Compound & Space group & System & Theory & Al-N bond length (most elongated bond of this type) under a shear strain of 0% [Å] & Al-N bond length (most elongated bond of this type) under a shear strain of 1.4% [Å] & Al-N bond length (most elongated bond of this type) under a shear strain of 3.5% [Å] & Al-N bond length (most elongated bond of this type) under a shear strain of 7% [Å] & Al-N bond length (most elongated bond of this type) under a shear strain of 10.5% [Å] & Al-N bond length (most elongated bond of this type) under a shear strain of 14% [Å] \\
\hline
aluminium nitride (AlN) & P6_3mc, no. 186 & hexagonal wurtzite, shear plane (10-10), shear direction [-12-10], cell otherwise free to deform & DFT (r2SCAN) & 1.887 & 1.890 & 1.894 & 1.902 & 1.908 & 1.915 \\